With r2SCAN molecular dynamics, we obtain for one impact of a neutral 75 eV Ar atom on Si(100)-(2×1), with one Cl on each dimer atom (incident along the normal, aimed at a point 0.1 Å from the highest atom, which is Cl, on a line that passes 0.10 Å from Cl 1.9 Å above the top and 0.67 Å from Si at the top, slab at 0 K, at the moment of the greatest force on the projectile) (remark: one trajectory, not a mean) a force on the bombarding species of 128.1 eV/Å, a distance between the projectile and the nearest Cl atom of 1.22 angstrom and a kinetic energy of the projectile of 17.85 eV.

Calculations on one impact of a neutral 25 eV Ar atom on H/Si0.5Ge0.5(100)-(2×1) at a coverage of 1 H per dimer atom (0° incidence (along the normal), aimed 0.1 Å from the top Si atom, passing an H 1.4 Å above the top at 0.50 Å and an Si at the top at 0.10 Å, slab temperature 0 K, at the time the force on the projectile peaks) with r2SCAN molecular dynamics (remark: one trajectory, not a mean) yield a force on the bombarding species of 29.1 eV/Å, a distance between the projectile and the nearest Si atom of 1.59 angstrom, a height of the topmost host atom minus that of the projectile of -1.21 angstrom and a kinetic energy of the projectile of 7.73 eV.

With r2SCAN molecular dynamics, we obtain for one impact of a neutral 25 eV Ar atom on monolayer hexagonal BN (h-BN), freestanding (incident along the normal, aimed at a point 0.1 Å from the highest B atom, on a line that passes 0.10 Å from B at the top and 1.38 Å from N at the top, slab at 0 K, at the moment of the greatest force on the projectile) (remark: one trajectory, not a mean) a force on the bombarding species of 34.2 eV/Å, a distance between the projectile and the nearest B atom of 1.39 angstrom, a height of the topmost host atom minus that of the projectile of -1.16 angstrom and a kinetic energy of the projectile of 6.84 eV.

With r2SCAN molecular dynamics, we obtain for one impact of a neutral 50 eV Ar atom on Mo(110)-(2×1)-O, 0.5 ML O in threefold hollow sites (normal incidence, b(O) = 0.72 Å and b(Mo) = 0.97 Å, with O 1.1 Å above and Mo 0.1 Å below the top, Ts = 0 K, taken at maximum projectile force) (remark: one trajectory, not a mean) a force on the bombarding species of 66.0 eV/Å, a distance between the projectile and the nearest Mo atom of 1.52 angstrom, a height of the topmost host atom minus that of the projectile of -1.14 angstrom and a kinetic energy of the projectile of 4.97 eV.